First-principles data

compound & space group & functional & cell volume per atom [A^3/atom] \\
\hline
SrCdAsI & R3̄m & rVV10 & 33.1 \\